At the TASK on r²SCAN geometries level, Mn-doped InP (F-43m, 6.1×10²⁰ cm⁻³, 3.12% of In sites substituted) (periodic array of neutral dopants, undoped r2SCAN+rVV10 lattice, site symmetry -43m, no SOC) (remark: not checked against measurements) shows an average minority-spin Mn d-level energy in the conduction band above the valence-band edge of 2.75 eV, a lower band edge of the minority-spin Mn d states inside the conduction band, above EV of 2.52 eV, a top of the spin-minority Mn d states lying in the conduction band relative to the valence band maximum of 3.47 eV, a filling fraction of the minority-spin Mn d level resonant with the conduction band of 0.0 % and a Mn character of the minority-spin Mn d resonance in the conduction band of 46 %.